We ran r2SCAN on a nearest-neighbor H$_{\mathrm{i}}$–N$_{\mathrm{S}}$ pair in 2H-tungsten(IV) sulfide (P6$_{3}$/mmc) (2H polytype, at the measured lattice, charge 0, C3v symmetry, atom: the defect's N, with 1 H and 3 W as neighbours) and found that its largest principal self-force constant with all other atoms frozen is 60.4 eV/Å², its on-site force constant along the intermediate principal axis (all other atoms fixed) is 18.0 eV/Å² and its on-site force constant along the softest direction (all other atoms fixed) is 17.8 eV/Å².
We ran HSE06 on the point defect Ar$_{\mathrm{i}}$ in α-gallium sesquioxide (atoms exchanged with reservoirs of the pure elements) (remark: a lower state may be missing; not checked against measurements) and found that its E$_{form}$ (E$_{F}$ at midgap) is 9.31 eV, its most stable charge state with the Fermi level at midgap is 2 e, its defect formation energy at the valence band maximum (q = +2) is 4.68 eV and its defect formation energy at the valence band maximum (q = 0) is 9.83 eV.
We ran rev-vdW-DF2//r2SCAN+rVV10 on the etch step (*N)2(*NH)SiF + HF(g) → (*N)(*NH)SiF2 + *NH (HF breaking the Si-N back bond (to *N), with a neighbouring group of the surface as the proton's relay) on (0001) face of beta-Si$_{3}$N$_{4}$ carrying 6.0 OH and 6.0 NH groups per square nanometer (computational cell spanning 1.50 nm² in the surface plane) (remark: r2SCAN+rVV10 missed its lab check on barriers; a higher saddle may lie on the way; a lower path may exist; the surface is metastable, as it has a lower form) and found that its reaction barrier measured from the adsorbed initial state is 2.23 eV, its E$_{TS}$ (relative to separated reactants) is 1.65 eV and its backward activation energy E$_{a}$,b is 1.32 eV.
We ran r2SCAN on the point defect Ir$_{\mathrm{Nb}}$ in NbN (niobium(III) nitride) (P-6m2) (remark: not checked against measurements) and found that its solution energy of Ir relative to bulk Ir and bulk Nb is 4.72 eV.
When a nearest-neighbor Zr$_{\mathrm{Y}}$–Zr$_{\mathrm{Y}}$ pair in cubic yttrium sesquioxide (global-minimum configuration found for each charge state) is calculated with r2SCAN (remark: its two charges lie on unlike sites or axes; not checked against measurements), the (-/0) thermodynamic transition level above the valence band edge is 4.62 eV, the pressure coefficient of the (0/-1) charge transition level with respect to the valence band edge is 24 meV/GPa and the pressure coefficient of E$_{C}$ − ε(0/-1) is 3 meV/GPa.
We ran binary-encounter-Bethe (BEB) theory on Hartree-Fock orbitals with an ωB97M-V threshold on gaseous ZrH(vinyl)3 (name: hydridotrivinylzirconium) (remark: not checked against measurements) and found that its electron-impact total ionization cross section (TICS) at 10 eV is 0.148 Å², its electron-impact total ionization cross section (TICS) at 12 eV is 1.44 Å², its electron-impact total ionization cross section (TICS) at 15 eV is 4.06 Å², its electron-impact total ionization cross section (TICS) at 20 eV is 8.26 Å², its electron-impact total ionization cross section (TICS) at 30 eV is 14.2 Å² and its electron-impact total ionization cross section (TICS) at 50 eV is 18.8 Å².
We ran HSE06 on r2SCAN geometries on a Zn atom (bonded to 4 O; 3.76 Å from the defect) at an O vacancy holding one H (charge -1; as H on metal; the missing O was bonded to 3 Ga; nearest metals Ga at 1.7 Å, Ga at 2.0 Å, Ga at 2.2 Å, Ga at 3.0 Å and Zn at 3.3 Å) in amorphous InGaZnO$_{4}$ quenched at 3 K/ps (remark: such values missed their lab check; a learned potential made the glass; metals trap two of the electrons, and in HSE06 such forms are almost never as stable as charge +1) and found that its ⁶⁷Zn NMR quadrupolar coupling parameter C_Q is 13.9 MHz.
We ran r2SCAN+rVV10//rev-vdW-DF2 on the reaction Ti(N(CH3)2)2Cl2* → Ti(N(CH3)2)2Cl* + Cl* on Al-terminated γ-TiAl(110) precovered with 3.7 CH3CH(CH2)CH3 per nm² (1.37 nm² of surface per periodic cell) (remark: the same calculation in rev-vdW-DF2 missed its lab check on clean surfaces' barriers; the surface itself rearranges; the energy of spin polarization is rev-vdW-DF2's; the layer rearranges into a higher form than its reference, and a lower one may exist; may include a further rebuilding of the surface; getting through the layer probably has a higher barrier; the slab's lower magnetic state isn't used) and found that its E$_{a}$ from the adsorbed reactant is 1.74 eV and its saddle-point energy with respect to the gaseous reactant is 1.18 eV.
We ran HSE06 on a Si vacancy near the interface of SiO2 on relaxed Si0.75Ge0.25(001) (7.9 Å into the Si0.75Ge0.25 from interface 1, at a site bonded to 1 Ge + 3 Si) (remark: one site in one model; the defect moves or rebonds away from this site; this method missed its lab check; includes rebonding) and found that its vertical trap level above E$_{V}$ of Si$_{0.75}$Ge$_{0.25}$, charge state 0 → -1 is 0.62 eV, its E(q = -1, geometry of q = 0) − E(q = -1, relaxed geometry) is 0.19 eV, its vertical trap level above E$_{V}$ of Si$_{0.75}$Ge$_{0.25}$, charge state -1 → 0 is 0.15 eV, its E(q = 0, geometry of q = -1) − E(q = 0, relaxed geometry) is 0.28 eV and its configuration coordinate displacement ΔQ for the 0/-1 transition is 11.8 amu^½ Å.
We ran rev-vdW-DF2 on the surface reaction AlH(ads) → Al(ads) + H(ads) on Al/Ru-terminated RuAl(110) and found that its Al–H distance in the transition state, breaking bond is 2.25 Å, its ν‡ (magnitude of the imaginary frequency, fixed slab) is 377 1/cm and its q$_{ads}$(TS), net Bader charge is 0.82 e.
When the aqueous oxidation of the Si-Si bond of Si(SiH3)(OH)2-SiH3 (a cluster model of silicon) by H2O2 (6 further explicit waters, etchant at 1 mol/L, an alternative to the lowest path found, multistep oxidation) is calculated with r2SCAN-D4/SMD//B3LYP-D4 (remark: this method missed its lab check), the Δ‡G at 25 °C (greatest increase from the reactants or any preceding local minimum) is 55.0 kJ mol⁻¹.
When an O atom (bonded to 1 Ga and 2 Zn; 2.39 Å from the defect) at an O vacancy with one H 3.7 Å away (charge -1; as H on metal; the missing O was bonded to 2 Ga and 1 Zn; the metals nearest to the vacant site are Zn at 1.4 Å, In at 1.9 Å, Zn at 2.3 Å, Ga at 3.0 Å and Zn at 3.3 Å) in amorphous In-Ga-Zn-O (In:Ga:Zn = 1:1:2) is calculated with r2SCAN (remark: not checked against measurements; a learned potential made the glass; metals trap two of the electrons, and in HSE06 such forms are almost never as stable as charge +1; without the cell's charged background, about 0.2 eV higher per unit of positive charge; with the core hole its sign may differ), the O 1s binding energy shift without final-state effects, relative to the O average in the defect-free film is -0.52 eV and the initial-state ΔBE(O 1s) vs. the same atom without the defect is 0.21 eV.
We ran HISS on H at an interstitial site in amorphous In-Hf oxide (In:Hf = 5:1 at. ratio) (remark: a learned potential made the glass; not checked against measurements; in r2SCAN it would probably ionise first at some sites) and found that its σ(E$_{a}$,min) over sites for a single metal-to-metal H hop, q = -1 is 0.42 eV.
We ran r2SCAN ΔSCF on r2SCAN+rVV10 geometries on an O atom (in CHO2; bonded to C, and to La of the surface; accepting an H bond from O) of reacted HCOOH (split into CHO2 (on La) and H (on O)) on bare h-La$_{2}$O$_{3}$(0001) (at a coverage of 0.83/nm²) (remark: not checked against measurements; other products may be lower; a little less sure, as it converged slowly) and found that its O 1s binding energy minus that of O bonded to C in gaseous HCOOH is -2.48 eV and its final-state term of ΔBE(O 1s) vs. gas-phase HCOOH (reference O bonded to C) is -1.93 eV.
When a surface In atom (bonded to 5 O, and to O of the adsorbate; 0.9 Å below the adsorbate-free surface's top heavy atom) beside intact adsorbed EtOH on bare bixbyite In2O3(111) (coverage 0.56 per nm²) is calculated with r2SCAN on r2SCAN+rVV10 geometries, the In Bader charge (ground state) is 1.92 e and the Bader charge of In with the core hole (hole charge included) is 2.35 e.
We ran rev-vdW-DF2 on [CH$_{3}$][N]1[Si]2[N]([CH$_{3}$])[C]12[CH$_{3}$]* → cyclo[C(CH$_{3}$)(NCH$_{3}$)N(CH$_{3}$)Si]* on cobalt (0001) (remark: this method missed its lab check; further bonds break past the saddle; the top lies below the separated reactants or products) and found that its E$_{a}$ from the adsorbed reactant is 0.53 eV.
When GaN (P63mc) at a doping level of 1.2×10²¹ cm⁻³ (2.78% substitution of Ga by Ti) (periodic neutral doping, host r2SCAN lattice, single mirror plane at the site, without spin-orbit coupling) is calculated with LAK on r2SCAN geometries (remark: not checked against measurements; another form is close in energy, and other methods may prefer it; dopant states pin the Fermi level, so the carrier count is an estimate), the ⟨E⟩ − E$_{VBM}$ of the lowest majority-spin Ti d conduction-band level is 3.03 eV, the bottom of the lowest Ti d level in the majority-spin channel of the conduction band, relative to the valence band maximum is 3.00 eV, the top of the lowest Ti d level in the majority-spin channel of the conduction band above the valence band maximum is 3.09 eV, the occupation of the lowest conduction-band Ti d level in the majority spin channel is 94 % and the percentage of the lowest majority-spin Ti d level in the conduction band residing on Ti is 84 %.
We ran r2SCAN-D4//ωB97X-D3(BJ) on the gas-phase reaction Mo(N(CH3)2)4 + Si(NH2)4 → Mo(N(CH3)2)3(NH2) + Si(NH2)3(N(CH3)2) (second reactant: a molecular model of an amino group; surface modeled: silicon nitride) (remark: not checked against measurements; DFT didn't confirm the whole path) and found that its enthalpy change at 298 K from the separated reactants to the singlet activated complex of step 1 of 2 is 31.0 kJ mol⁻¹.
When N on O's site near the interface of amorphous HfO2 on amorphous In3GaZn2O8 (0.5 Å into the amorphous In3GaZn2O8 from interface 1, at a site bonded to 1 Ga + 1 Hf + 1 Zn) is calculated with TASK (remark: one site in one model; the glass itself may hold the carrier; includes a wider rearrangement of the stack; not converged with the cell's size; the same calculation in HSE06 missed its lab check), the defect level (+5/0) above E$_{V}$ of a-In$_{3}$GaZn$_{2}$O$_{8}$ is 0.70 eV.
We ran harmonic transition-state theory on r2SCAN+rVV10//rev-vdW-DF2 on the reaction Ru(dmpd)* → Ru* + dmpd* on Ru(10-15) precovered with 13.3 O per nm² (1.35 nm² cell, dmpd: 2,4-dimethylpentadienyl) (remark: the same calculation in rev-vdW-DF2 missed its lab check on clean surfaces' barriers; the layer rearranges into a higher form than its reference, and a lower one may exist; the surface itself rearranges; the search may have missed a lower arrangement of the layer; only an estimate, as no saddle converged) and found that its log10 of the backward rate constant in site⁻¹ s⁻¹ at 300 °C and unit coverages is -9.5.
When the point defect Nb$_{\mathrm{Bi}}$ in rhombohedral dibismuth triselenide is calculated with DD-RSH-CAM (remark: spin-orbit coupling matters here, and is left out; less sure for a partly filled d or f shell; this method missed its lab check), the (+/2+) thermodynamic transition level above the valence band edge is 0.52 eV and the (+/2+) thermodynamic transition level below the conduction band edge is 0.23 eV.
When Sb substitutional at the S site of freestanding single-layer 1T-PtS$_{2}$ is calculated with HSE06 (remark: such sites, shapes and spins missed their lab check), the nearest-neighbor distance of the Sb atom (to Pt) in the -1 charge state is 2.62 Å and the Bader charge of the Sb atom in charge state -1 is 0.76 e.
When interstitial He at the C-core 90° Lomer dislocation in SiC (carborundum) (F-43m) (Burgers vector 1/2⟨110⟩, line along ⟨110⟩, glide plane (001), core structure: 5/7 ring, one defect per 12.3 Å of line) is calculated with r2SCAN (remark: the crystal between the cell's cores is strongly sheared), the d$_{NN}$(He), bulk, q = 0 is 1.94 Å, the Lowdin charge of He, bulk defect in charge state 0 is 0.14 e and the bulk defect relaxation volume (q = 0) is 3.9 Å3.
When the reaction MoCp(CO)2(NO)* → MoCp(CO)2* + NO* on Mo(321) precovered with 6.6 CO per nm² (1.67 nm² of surface per periodic cell) is calculated with RPBE//rev-vdW-DF2 (remark: the saddle has no imaginary mode on a rigid slab; the layer rearranges into a higher form than its reference, and a lower one may exist), the E$_{a}$ from the adsorbed reactant is 0.58 eV and the saddle-point energy with respect to the gaseous reactant is -0.92 eV.
When N on O's site next to N on O's site in HfO2 (Pca21) (charge +1, spin 1/2, on the O site with 3 Hf at a mean 2.10 Å and the O site with 3 Hf at a mean 2.10 Å, about C1 symmetry, nucleus: O with 4 Hf at 2.14 to 2.25 Å, 3.0 Å from the atom with the most spin) is calculated with r2SCAN on HSE06 geometries (remark: the electron may be partly the host's own; in a test radical the isotropic part was over 25% off the all-electron value), the ¹⁷O isotropic hyperfine coupling constant is -4.84 MHz and the axial component of the ¹⁷O hyperfine tensor, (A∥ − A$_{iso}$)/2 is -1.42 MHz.
We ran r2SCAN on an O atom (bonded to 1 In and 3 Zn; 2.35 Å from the defect) at an O vacancy with one H 2.1 Å away (charge -1; as H on metal; the missing O was bonded to 2 In and 2 Zn; the metals nearest to the vacant site are Zn at 1.7 Å, In at 2.0 Å, Zn at 2.3 Å, In at 2.6 Å and Zn at 2.6 Å) in a-InZnO (In:Zn = 1:3) (remark: such values missed their lab check; a learned potential made the glass; it may ionize in a larger cell; metals trap two of the electrons, and in HSE06 such forms are almost never as stable as charge +1) and found that its ¹⁷O QCC (C_Q) is 2.41 MHz and its η (EFG) is 0.31.
When the Te PKA in Sb$_{2}$Te$_{3}$ (diantimony tritelluride) (tetradymite-type (R-3m), 3-fold Sb coordination of the PKA, 140 atoms, 0 K, r2SCAN+rVV10 lattice constants, PKA direction [0.93 -1 0.07 -0.01] in four-index hexagonal notation, 36° from the nearest PKA→neighbour bond vector, passing 1.8 Å from the Sb atom 2.4 Å along its path) is calculated with r2SCAN molecular dynamics (remark: not checked against measurements; from the kinematics of one head-on collision with a free atom), the E$_{min}$ of Xe ions to transfer E$_{d}$ (any surviving defect) is 7.93 eV and the minimum incident electron energy to transfer the threshold displacement energy (any surviving defect) is 345 keV.
We ran rev-vdW-DF2 on the band of the antisymmetric C-H stretch of CH3 bonded to N (the higher in wavenumber of 2 such; 9 modes per cell) at the reacting site after the step Zn-O-H* + Hf(NMe2)4 → Zn-O-Hf(NMe2)3* + HNMe2 (earlier: ZnMe2 binds at O-H and loses Me as CH4, then H2O replaces the grafted group's Me with OH, releasing CH4) on (101) surface of α-cristobalite SiO$_{2}$ with 4.9 Q³ silanols/nm² (cell covering 1.6 square nanometres) (remark: not checked against measurements; the product may have lower forms) and found that its IR band intensity per simulation cell (electric field along the surface normal) is 57 km/mol.
When an In atom (bonded to 4 O at 2.12 to 2.16 Å and 1 S at 2.55 Å; bonded to the added S; 0.7 Å into the amorphous Al2O3 from the interface) at an O vacancy with added S (charge 0; 1.6 Å into the amorphous InGaZnO4 from the interface) in a stack of amorphous Al$_{2}$O$_{3}$ film on amorphous InGaZnO$_{4}$ is calculated with HSE06 (remark: one small model of the interface), the indium partial atomic charge (IAO scheme, ground state) is 1.21 e.
When Zn on Al's site next to a vacancy of O in alpha-Al2O3 (R-3c) (charge +2, spin 1/2, about C1 symmetry, nucleus: O with 3 Al at 1.85 to 1.99 Å and 1 Zn at 1.90 Å, 3.87 Å from the atom with the most spin, mean of 2 alike) is calculated with PBEsol on HSE06 geometries, the ¹⁷O isotropic hyperfine coupling constant is -15.1 MHz, the axial component of the ¹⁷O hyperfine tensor, (A∥ − A$_{iso}$)/2 is -24.9 MHz, the oxygen-17 quadrupole coupling constant (QCC) is -4.70 MHz and the N↑ − N↓ in the atom's Voronoi cell is 0.152 electrons.
When the ligand transfer F* + SiCl(CH3)3 → Cl* + SiF(CH3)3, which hands Cl to a top Zr atom (originally bonded to 5 F and 3 O) on fluorinated (-111) facet of m-ZrO$_{2}$ carrying 18.0 F per square nanometre (simulation cell with a 1.33 nm² cross-section parallel to the surface) is calculated with transition-state theory on r2SCAN+rVV10 (remark: this method missed its lab check on barriers; a lower path may exist; the products lie above the transition state; the starting site has a lower form; the surface is metastable, as it has a lower form), the common logarithm of the reaction frequency per free site in s⁻¹ at 150 °C, gas supplied at 1 Torr is -6.8, the common logarithm of the reaction frequency per free site in s⁻¹ at 250 °C, gas supplied at 1 Torr is -5.5, the common logarithm of the reaction frequency per free site in s⁻¹ at 350 °C, gas supplied at 1 Torr is -4.6, the log10 k (k in s⁻¹) at 150 °C, starting from the adsorbed state is -1.7, the log10 k (k in s⁻¹) at 250 °C, starting from the adsorbed state is 0.7 and the log10 k (k in s⁻¹) at 350 °C, starting from the adsorbed state is 2.4.
We ran LAK on r2SCAN geometries on heavily thallium-doped 4H-SiC (P6_3mc) with 1.56% silicon-site substitution (7.6×10²⁰ cm⁻³) (r2SCAN cell dimensions of the dopant-free crystal, periodic neutral dopants, h site 4-fold coordinated by C, local point group 3m, spin-orbit effects excluded) (remark: not checked against measurements; another form is close in energy, and other methods may prefer it; the valence band edge is ill-defined) and found that its theoretical mean energy of the in-gap dopant band (minority spin, VBM = 0) is 0.21 eV, its theoretical offset from the valence band maximum to the lower edge of the minority-spin in-gap dopant band is 0.00 eV, its theoretical energy from the top of the valence band to the top of the minority-spin impurity band within the bandgap is 0.41 eV, its occupancy of the minority-spin in-gap impurity band is 50 %, its in-gap IB weight on Tl (minority spin, ↓) is 15 % and its combined contribution of the sites adjacent to the Tl dopant to the spin-minority defect band in the gap is 32 %.